Computed values

formula & space group & system & method & remark & result & measured \\
\hline
rhombohedral Ge2Pb7C & R3m & - & HSEsol & - & cell volume per atom 31 Å^3/atom & - \\
BaCaIrAgN & Imma & - & LDA & - & theoretical VBM–CBM gap 0.0 eV & - \\
orthorhombic HgBe3S2Se2 & Pmm2 & - & GGA-PBEsol & - & cell volume per atom 18 Å^3/atom & - \\
MgCd7SSe7 & P3m1 & - & HLE17 & - & theoretical minimum vertical band gap 1.675 eV & - \\
monoclinic SbNTe & P2_1/c & - & PET-OMat-S+D3(BJ) (machine-learned potential) & doubtful: it relaxed to a cell whose proportions differ from the given one's by over 8% & cell volume per atom 34 Å^3/atom & - \\
trigonal TiSeTe & P-3m1 & lattice parameters set to HfSeTe values & rVV10 & doubtful & density of electronic states g(E) within roughly 0.2 eV on either side of the Fermi level 0.610 states/eV per atom & - \\
Cd2HgZnTe4 & P-4m2 & - & PET-MAD-S 1.6 (machine-learned potential) & - & lowest optical-branch frequency at the BZ center (negative for an imaginary mode) 26.04 1/cm; average κL at room temperature 1.933 W/mK; lattice thermal conductivity κ⊥ (normal to c) at room temperature 2.157 W/mK; c-axis phonon thermal conductivity κph at room temperature 1.487 W/mK; average κL at room temperature (isotopically pure) 1.958 W/mK & - \\
rhombohedral TcAgF6 & R-3 & - & MACE-MPA-0 (machine-learned potential) & - & cell volume per atom 17 Å^3/atom & - \\
trigonal LuZrPd2Sb2 & P-3m1 & - & MACE-MPA-0 (machine-learned potential) & - & G_VRH 27.92 GPa; Young's modulus (Voigt–Reuss–Hill average) 74.93 GPa; c11 189.3 GPa; c12 103.0 GPa; c13 74.56 GPa; c33 58.26 GPa & - \\
rhombohedral Sn3Si5Ge8 & R3m & - & PET-OMAD-S (machine-learned potential) & - & G_VRH 31.43 GPa; Young's modulus (Voigt–Reuss–Hill average) 80.84 GPa; c11 109.4 GPa; c12 41.10 GPa; c13 35.90 GPa; c33 122.8 GPa & - \\
hexagonal PbHOBr & P6_3mc & - & r²SCAN & - & enthalpy of formation -1.2 eV per atom & - \\
orthorhombic TiNb2 & Cmcm & - & HSE & - & density of electronic states g(E) within roughly 0.2 eV on either side of the Fermi level 1.000 states/eV per atom & - \\
tetragonal RbLiWO4 & I-4 & - & DD-PBE0 & - & theoretical VBM–CBM gap 8.7 eV & - \\
trigonal MoTaSnSe6 & P3m1 & - & r2SCAN+rVV10 & - & theoretical VBM–CBM gap 0.0 eV & - \\
Fe7Al2 & P-3m1 & +2.4% biaxial strain in the (0001) plane & r2SCAN+rVV10 & - & theoretical VBM–CBM gap 0.0 eV & - \\
rhombohedral zinc silicon nitride (ZnSiN2) & R3m & strained +2.25% in shear between [1-100] and [0001] & r²SCAN & - & avg. NN distance rNN 1.774 Å; shortest bond length from Zn to its first coordination sphere 1.935 Å; maximum distance from Zn to its first-shell neighbors 2.110 Å & - \\
orthorhombic In3AlAs2Sb2 & Fmm2 & - & PET-OMAD-S (machine-learned potential) & without LO-TO splitting & highest optical phonon frequency at Γ 312 1/cm & - \\
trigonal Cs2RbBr3 & P-3m1 & - & mBEEF & - & hole effective mass (harmonic mean over directions) 1.906 m0 & - \\
tetragonal ZnInGaTe4 & I-4 & - & B3LYP & - & theoretical VBM–CBM gap 2.1 eV & - \\
monoclinic Zr2SSeTe2 & Pm & - & r2SCAN+D3(BJ) & - & theoretical VBM–CBM gap 0.0 eV & - \\
monoclinic FeLa2TiO6 & P2_1/c & - & SevenNet-l3i5 (machine-learned potential) & without LO-TO splitting & highest optical phonon frequency at Γ 639 1/cm & - \\
orthorhombic cobalt monoboride (CoB) & Pnma & (010)-plane biaxial strain: +3%, cell clamped out of plane & r2SCAN+rVV10 & - & density of electronic states g(E) within roughly 0.2 eV on either side of the Fermi level 0.269 states/eV per atom; energy relative to the unstrained structure 29.27 meV atom⁻¹; half-trace of the in-plane stress tensor (compression negative) 19.21 GPa & - \\
rhombohedral MgCdZn3S5 & R3m & uniaxially strained by +2% along [1-100], zero transverse strain & GGA-PBEsol & without LO-TO splitting & highest optical phonon frequency at Γ 379 1/cm & - \\
hexagonal V4MgC2Sb & P-6m2 & - & GGA-PBEsol & - & cell volume per atom 13 Å^3/atom & - \\
Al2PAs & R-3m & +0.8% biaxial strain in the (0001) plane & rVV10 & - & density of electronic states g(E) within roughly 0.2 eV on either side of the Fermi level 0.347 states/eV per atom & - \\
tetragonal Li2ClI & I-42d & - & LDA & - & cell volume per atom 25 Å^3/atom & - \\
tetragonal Pt2CoAl3 & P4/mmm & +1.5% [110] uniaxial strain & LDA & - & density of electronic states g(E) within roughly 0.2 eV on either side of the Fermi level 0.599 states/eV per atom & - \\
tetragonal W8Hg & I4/mmm & lattice parameters set to Ta8Hg values & GGA-PBEsol & - & density of electronic states g(E) within roughly 0.2 eV on either side of the Fermi level 0.843 states/eV per atom & - \\
SrCdIn & Imm2 & - & rev-vdW-DF2 & - & density of electronic states g(E) within roughly 0.4 eV on either side of the Fermi level 0.458 states/eV per atom & - \\
NaCl-type indium monoselenide & - & (001) in-plane biaxial strain of +0.75% & r²SCAN & - & crystallographic density Dx 6.339 g/cm³; maximum distance from Se to its first-shell neighbors 2.953 Å & unstrained InSe (phase not stated): density = 5.55 g/cm³ \\
monoclinic tungsten diphosphide (WP2) & C2/m & - & SG4 & - & density of electronic states g(E) within roughly 0.2 eV on either side of the Fermi level 0.273 states/eV per atom & - \\
monoclinic Ca6Al2N & C2/m & - & GGA-PBEsol & without LO-TO splitting & highest optical phonon frequency at Γ 387 1/cm & - \\